DFT results

Formula, Symmetry, Method, V/N [Å³/atom]
Zr6CN5, No. 164, DFT-LDA, 12
WScCa2O6, No. 12, HSE12+SOC, 12